| Crystal | Space group | Case | Method | Result |
|---|---|---|---|---|
| Ta3W3Mo | Cm, #8 | W-site Bi (BiW) (site 1 of 3), 1 in 12 | PBEsol+DMFT | maximum long-time d-shell magnetic moment in the paramagnetic phase 0.118 μ_B; maximum instantaneous local moment of a d shell 1.759 μ_B |
| Au7Al5 | C2/m, #12 | - | r²SCAN+D3(BJ)-ATM | electronic DOS in a window of about ±0.4 eV centered on the Fermi energy 0.252 states/eV per atom |
| MgAs4 | P21/c | - | HSE06 | calculated band gap E_g 0.70 eV |
| Sr6PtBi2 | P-62m, #189 | - | r2SCAN | cell parameter a 8.889 Å; lattice parameter c 4.807 Å |